{"compound": "CoN5Zr4", "space_group": "I4/m, No. 87", "system": "spins alternating (101) planes", "method": "HSE06", "DOS within ~0.4 eV of EF [states/eV per atom]": 0.166, "maximum spin magnetic moment on a single atom [μB]": 2.149, "energy difference ΔE relative to the calculation started from ferromagnetic (FM) order [meV per Co atom]": -12.66}
{"compound": "Fe2Rh8Zn2SnPb3", "space_group": "I4/mmm", "system": "+0.8% uniaxial strain along [001]", "method": "HSE06", "remark": "doubtful: the run may have ended in a false, metastable or unconverged electronic or spin state", "DOS within ~0.4 eV of EF [states/eV per atom]": 0.305, "spin polarisation near the Fermi level [%]": -32.41, "maximum spin magnetic moment on a single atom [μB]": 3.644}
{"compound": "TaTi3V6W2", "space_group": "R3m, No. 160", "method": "HSE06", "DOS within ~0.4 eV of EF [states/eV per atom]": 1.270}
{"compound": "Co2Ge4Ni2Ti3Zr", "space_group": "Pm, No. 6", "system": "at 6 GPa", "method": "HSE06", "DOS within ~0.4 eV of EF [states/eV per atom]": 0.437}
{"compound": "Re3S6Se2V", "space_group": "P3m1, No. 156", "method": "rVV10", "DOS within ~0.4 eV of EF [states/eV per atom]": 0.770, "spin polarisation near the Fermi level [%]": 3.09, "maximum spin magnetic moment on a single atom [μB]": 0.670}
{"compound": "In2O4Ta", "space_group": "Imma, No. 74", "method": "r²SCAN", "DOS within ~0.4 eV of EF [states/eV per atom]": 0.162}
{"compound": "Fe4B3", "space_group": "C2/c", "system": "+1.5% shear strain between [001] and [010]", "method": "GGA-PBEsol", "DOS within ~0.4 eV of EF [states/eV per atom]": 0.685, "spin polarisation near the Fermi level [%]": -31.00, "maximum spin magnetic moment on a single atom [μB]": 1.718, "ΔE vs. the undeformed cell [meV/atom]": 0.745, "σ_shear [GPa]": 1.931}
{"compound": "Cu2GeHgSe2Te2", "space_group": "Fmm2, No. 42", "method": "GGA-PBEsol", "DOS within ~0.4 eV of EF [states/eV per atom]": 0.168}
{"compound": "HfCrNb2C4", "space_group": "C2/m", "system": "spins alternating (110) planes", "method": "MS-PBEl", "DOS within ~0.4 eV of EF [states/eV per atom]": 0.310, "maximum spin magnetic moment on a single atom [μB]": 2.220}
{"compound": "PdPtSi4V6", "space_group": "Pm, No. 6", "method": "HSE06", "DOS within ~0.4 eV of EF [states/eV per atom]": 0.410}
{"compound": "Mo2S8Sn", "space_group": "P-3m1, No. 164", "method": "r2SCAN+D3(BJ)", "DOS within ~0.4 eV of EF [states/eV per atom]": 0.381}
{"compound": "As5La6P", "space_group": "C2/m, No. 12", "method": "BLYP", "DOS within ~0.4 eV of EF [states/eV per atom]": 0.142}